First-principles data

crystal & space group & method & adsorption energy of NH3 on a metal or metalloid ion [eV] \\
\hline
orthorhombic Pa₂Pt₂Y₂Ce₇O₂₄ (132) & Imm2 & DFT-r2SCAN & -2.39 \\